Simulation summary

Ta3W2C5 [#139] by PET-OMAD-S (machine-learned potential) => bulk modulus 327 GPa